DFT results

Crystal, Space group, Functional, Remark, Mixing energy relative to Bi2O2Se and Bi2O2Te in the I4/mmm structure [meV atom⁻¹]
Bi4O4TeSe, Cmmm, DFT-HSE06, doubtful: it includes the strain energy of another functional's geometry, 8.616